Computed values

an isolated pair of neutral Ti and Lu atoms, lowest electronic state found, relative to the separate atoms | scalar-relativistic r²SCAN (remark: not checked against measurements; r2SCAN's free Ti atom has a configuration that isn't the lowest in CCSD(T)) | two-body interaction energy at 1.6 Å separation: 6.924 eV | two-body interaction energy at 1.8 Å separation: 2.001 eV | two-body interaction energy at 2 Å separation: 0.018 eV | two-body interaction energy at 2.2 Å separation: -0.976 eV
isolated neutral Ge–Xe atom pair, lowest electronic state found, relative to the separate atoms | scalar-relativistic ωB97M-V (remark: not checked against measurements) | two-body interaction energy at 2.2 Å separation: 2.229 eV | two-body interaction energy at 2.4 Å separation: 0.932 eV | two-body interaction energy at 2.6 Å separation: 0.312 eV | two-body interaction energy at 2.8 Å separation: 0.031 eV | two-body interaction energy at 3 Å separation: -0.081 eV
an isolated pair of neutral K and Xe atoms, lowest electronic state found, relative to the separate atoms | scalar-relativistic CCSD(T) (remark: not checked against measurements) | two-body interaction energy at 0.9 Å separation: 281.0 eV | two-body interaction energy at 1 Å separation: 197.4 eV | two-body interaction energy at 1.1 Å separation: 139.7 eV | two-body interaction energy at 1.2 Å separation: 99.16 eV | two-body interaction energy at 1.3 Å separation: 71.21 eV | two-body interaction energy at 1.4 Å separation: 52.52 eV
pair of neutral Br atoms in vacuum, lowest electronic state found, relative to the separate atoms | scalar-relativistic CCSD(T) (remark: not checked against measurements) | two-body interaction energy at 2 Å separation: -1.061 eV | two-body interaction energy at 2.2 Å separation: -2.001 eV
isolated neutral He–As atom pair, lowest electronic state found, relative to the separate atoms | scalar-relativistic r²SCAN (remark: not checked against measurements) | two-body interaction energy at 0.3 Å separation: 553.9 eV | two-body interaction energy at 0.35 Å separation: 384.5 eV | two-body interaction energy at 0.4 Å separation: 279.1 eV | two-body interaction energy at 0.45 Å separation: 209.1 eV | two-body interaction energy at 0.5 Å separation: 159.5 eV | two-body interaction energy at 0.6 Å separation: 94.67 eV
isolated neutral N–Sn atom pair, lowest electronic state found, relative to the separate atoms | scalar-relativistic PBE0 (remark: not checked against measurements) | two-body interaction energy at 0.45 Å separation: 990.5 eV | two-body interaction energy at 0.5 Å separation: 733.7 eV | two-body interaction energy at 0.6 Å separation: 410.3 eV | two-body interaction energy at 0.7 Å separation: 239.7 eV | two-body interaction energy at 0.8 Å separation: 145.7 eV | two-body interaction energy at 0.9 Å separation: 91.23 eV
isolated neutral Sr–Ru atom pair, lowest electronic state found, relative to the separate atoms | scalar-relativistic Hartree-Fock (remark: not checked against measurements) | two-body interaction energy at 0.8 Å separation: 512.1 eV | two-body interaction energy at 0.9 Å separation: 314.6 eV | two-body interaction energy at 1 Å separation: 193.4 eV | two-body interaction energy at 1.1 Å separation: 120.6 eV | two-body interaction energy at 1.2 Å separation: 76.37 eV | two-body interaction energy at 1.3 Å separation: 48.99 eV
isolated neutral Xe–Ba atom pair, lowest electronic state found, relative to the separate atoms | scalar-relativistic PBE0 (remark: not checked against measurements) | two-body interaction energy at 0.8 Å separation: 819.5 eV | two-body interaction energy at 0.9 Å separation: 533.5 eV | two-body interaction energy at 1 Å separation: 356.9 eV | two-body interaction energy at 1.1 Å separation: 247.9 eV | two-body interaction energy at 1.2 Å separation: 177.1 eV | two-body interaction energy at 1.3 Å separation: 128.9 eV
an isolated pair of neutral Se and Te atoms, lowest electronic state found, relative to the separate atoms | scalar-relativistic LDA (remark: not checked against measurements) | two-body interaction energy at 0.7 Å separation: 865.6 eV | two-body interaction energy at 0.8 Å separation: 525.3 eV | two-body interaction energy at 0.9 Å separation: 321.7 eV | two-body interaction energy at 1 Å separation: 202.7 eV | two-body interaction energy at 1.1 Å separation: 131.3 eV | two-body interaction energy at 1.2 Å separation: 86.36 eV
isolated neutral S–Pd atom pair, lowest electronic state found, relative to the separate atoms | scalar-relativistic Hartree-Fock (remark: not checked against measurements) | two-body interaction energy at 1.2 Å separation: 39.91 eV | two-body interaction energy at 1.3 Å separation: 24.96 eV | two-body interaction energy at 1.4 Å separation: 15.40 eV | two-body interaction energy at 1.5 Å separation: 9.214 eV | two-body interaction energy at 1.6 Å separation: 5.201 eV | two-body interaction energy at 1.8 Å separation: 1.051 eV
isolated neutral Co–Cs atom pair, lowest electronic state found, relative to the separate atoms | scalar-relativistic CCSD(T) (remark: not checked against measurements) | two-body interaction energy at 0.45 Å separation: 3042.5 eV | two-body interaction energy at 0.5 Å separation: 2168.7 eV | two-body interaction energy at 0.6 Å separation: 1176.0 eV | two-body interaction energy at 0.7 Å separation: 692.1 eV | two-body interaction energy at 0.8 Å separation: 419.6 eV | two-body interaction energy at 0.9 Å separation: 253.0 eV
isolated neutral H–Pd atom pair, lowest electronic state found, relative to the separate atoms | scalar-relativistic LDA (remark: not checked against measurements) | two-body interaction energy at 0.05 Å separation: 8671.0 eV | two-body interaction energy at 0.07 Å separation: 5417.4 eV | two-body interaction energy at 0.1 Å separation: 3155.5 eV | two-body interaction energy at 0.125 Å separation: 2180.3 eV | two-body interaction energy at 0.15 Å separation: 1581.0 eV | two-body interaction energy at 0.2 Å separation: 927.6 eV
an isolated pair of neutral He and Ba atoms, lowest electronic state found, relative to the separate atoms | scalar-relativistic LDA (remark: not checked against measurements) | two-body interaction energy at 3.75 Å separation: 0.026 eV | two-body interaction energy at 4 Å separation: 0.011 eV
isolated neutral Mn–Sr atom pair, lowest electronic state found, relative to the separate atoms | scalar-relativistic ωB97M-V (remark: not checked against measurements) | two-body interaction energy at 0.6 Å separation: 889.4 eV | two-body interaction energy at 0.7 Å separation: 524.9 eV | two-body interaction energy at 0.8 Å separation: 307.7 eV | two-body interaction energy at 0.9 Å separation: 183.4 eV | two-body interaction energy at 1 Å separation: 114.2 eV | two-body interaction energy at 1.1 Å separation: 71.99 eV
isolated neutral P–I atom pair, lowest electronic state found, relative to the separate atoms | scalar-relativistic PBE0 (remark: not checked against measurements) | two-body interaction energy at 2 Å separation: -1.004 eV | two-body interaction energy at 2.2 Å separation: -2.347 eV
isolated neutral Cr–Ta atom pair, lowest electronic state found, relative to the separate atoms | scalar-relativistic Hartree-Fock (remark: not checked against measurements) | two-body interaction energy at 0.3 Å separation: 9699.3 eV | two-body interaction energy at 0.35 Å separation: 6453.6 eV | two-body interaction energy at 0.4 Å separation: 4382.0 eV | two-body interaction energy at 0.45 Å separation: 3044.5 eV | two-body interaction energy at 0.5 Å separation: 2171.8 eV | two-body interaction energy at 0.6 Å separation: 1175.6 eV